Calculated properties

Ti2AlN (space group P63/mmc), r2SCAN structure by r2SCAN + Boltzmann transport with a constant relaxation time (remark: this method missed its lab check on Hall coefficients for a constant mean free path) => low-field Hall coefficient R_0 for H ∥ a at T = 295 K -2.29 ×10⁻¹⁰ m³/C, weak-field ordinary Hall constant at 295 K for a c-axis field (positive if hole-like) -2.54 ×10⁻¹⁰ m³/C, direction-averaged ordinary low-field Hall coefficient R_H at 295 K (negative for electrons) -2.37 ×10⁻¹⁰ m³/C
maslovite (BiPtTe), structure optimized with r2SCAN by PBEsol + Boltzmann transport with a constant relaxation time (remark: the same calculation in r2SCAN missed its lab check on Hall coefficients for a constant mean free path; without dispersion, so weakly bound layers or chains may lie too far apart; the mean Hall coefficient's sign depends on the scattering that is assumed) => ordinary low-field Hall coefficient R_H at 295 K (negative for electrons) -1.97 ×10⁻¹⁰ m³/C
hafnium indium carbide MAX phase, structure optimized with r2SCAN by r2SCAN + Boltzmann transport with a constant mean free path (remark: this method missed its lab check; the mean Hall coefficient's sign depends on the scattering that is assumed; the bands' parts of the mean Hall coefficient nearly cancel, so unequal scattering could change even its sign; so anisotropic that a polycrystal's value can lie far from the mean) => low-field Hall coefficient R_0 for H ∥ a at T = 295 K -0.474 ×10⁻¹⁰ m³/C, weak-field ordinary Hall constant at 295 K for a c-axis field (positive if hole-like) 3.47 ×10⁻¹⁰ m³/C, direction-averaged ordinary low-field Hall coefficient R_H at 295 K (negative for electrons) 0.840 ×10⁻¹⁰ m³/C
hexagonal NbReSi (space group P-62m, #189), structure optimized with r2SCAN by r2SCAN with spin–orbit coupling + Boltzmann transport with a constant relaxation time (remark: the same calculation in r2SCAN missed its lab check on Hall coefficients for a constant mean free path; so anisotropic that a polycrystal's value can lie far from the mean) => low-field Hall coefficient R_0 for H ∥ a at T = 295 K -3.43 ×10⁻¹⁰ m³/C, weak-field ordinary Hall constant at 295 K for a c-axis field (positive if hole-like) -4.58 ×10⁻¹⁰ m³/C, direction-averaged ordinary low-field Hall coefficient R_H at 295 K (negative for electrons) -3.81 ×10⁻¹⁰ m³/C
rock-salt SnAs (space group Fm-3m), r2SCAN structure by LAK + Boltzmann transport with a constant mean free path (remark: the same calculation in r2SCAN missed its lab check) => ordinary low-field Hall coefficient R_H at 295 K (negative for electrons) -2.62 ×10⁻¹⁰ m³/C
Sc2MgGa2 (space group P4/mbm), r2SCAN structure by LAK + Boltzmann transport with a constant relaxation time (remark: the same calculation in r2SCAN missed its lab check on Hall coefficients for a constant mean free path) => low-field Hall coefficient R_0 for H ∥ a at T = 295 K 2.73 ×10⁻¹⁰ m³/C, weak-field ordinary Hall constant at 295 K for a c-axis field (positive if hole-like) -1.63 ×10⁻¹⁰ m³/C, direction-averaged ordinary low-field Hall coefficient R_H at 295 K (negative for electrons) 1.28 ×10⁻¹⁰ m³/C
IrO2 (space group P42/mnm), r2SCAN structure by LAK + Boltzmann transport with a constant mean free path (remark: the same calculation in r2SCAN missed its lab check) => low-field Hall coefficient R_0 for H ∥ a at T = 295 K 1.62 ×10⁻¹⁰ m³/C, weak-field ordinary Hall constant at 295 K for a c-axis field (positive if hole-like) -0.884 ×10⁻¹⁰ m³/C, direction-averaged ordinary low-field Hall coefficient R_H at 295 K (negative for electrons) 0.783 ×10⁻¹⁰ m³/C
Rb3Au7 (space group Cmmm), r2SCAN structure, axes a < c < b by PBEsol + Boltzmann transport with a constant relaxation time (remark: the same calculation in r2SCAN missed its lab check on Hall coefficients for a constant mean free path; a component's sign depends on the scattering that is assumed; so anisotropic that a polycrystal's value can lie far from the mean) => low-field Hall coefficient R_0 for H ∥ a at T = 295 K -2.27 ×10⁻¹⁰ m³/C, ordinary Hall coefficient R_0 at 295 K in a weak field parallel to b (negative for electron-like carriers) -0.877 ×10⁻¹⁰ m³/C, weak-field ordinary Hall constant at 295 K for a c-axis field (positive if hole-like) 6.92 ×10⁻¹⁰ m³/C, direction-averaged ordinary low-field Hall coefficient R_H at 295 K (negative for electrons) 1.26 ×10⁻¹⁰ m³/C
La5Cu4P4O4Cl2 (space group I4/mmm), r2SCAN structure by r2SCAN + Boltzmann transport with a constant mean free path (remark: this method missed its lab check; a component's sign depends on the scattering that is assumed; may not be converged; so anisotropic that a polycrystal's value can lie far from the mean; numerically unsure, as it hardly conducts in one direction) => low-field Hall coefficient R_0 for H ∥ a at T = 295 K 73.0 ×10⁻¹⁰ m³/C, weak-field ordinary Hall constant at 295 K for a c-axis field (positive if hole-like) 8.48 ×10⁻¹⁰ m³/C, direction-averaged ordinary low-field Hall coefficient R_H at 295 K (negative for electrons) 51.5 ×10⁻¹⁰ m³/C
V3Co (space group Pm-3n) by r2SCAN + Boltzmann transport with electron-phonon scattering (remark: this method missed its lab check on Hall coefficients for a constant mean free path) => ordinary low-field Hall coefficient R_H at 295 K (negative for electrons) 1.23 ×10⁻¹⁰ m³/C, phonon-limited Hall mobility μ_H at 295 K 5.6 cm²/Vs
inverse perovskite Sc₃InC, structure optimized with r2SCAN by PBEsol + Boltzmann transport with a constant mean free path (remark: the same calculation in r2SCAN missed its lab check; its Fermi surface is small, so slight doping could change this greatly) => ordinary low-field Hall coefficient R_H at 295 K (negative for electrons) -133 ×10⁻¹⁰ m³/C
6R-calcium disilicide, structure optimized with r2SCAN by PBEsol + Boltzmann transport with a constant mean free path (remark: the same calculation in r2SCAN missed its lab check; so anisotropic that a polycrystal's value can lie far from the mean) => low-field Hall coefficient R_0 for H ∥ a at T = 295 K 8.49 ×10⁻¹⁰ m³/C, weak-field ordinary Hall constant at 295 K for a c-axis field (positive if hole-like) -14.1 ×10⁻¹⁰ m³/C, direction-averaged ordinary low-field Hall coefficient R_H at 295 K (negative for electrons) 0.955 ×10⁻¹⁰ m³/C